Simulation summary

SevenNet-0 (machine-learned potential) predicts that TiMoC₂ (R3m) has a lowest zone-center optical phonon frequency (negative if imaginary) of 132.5 cm-1.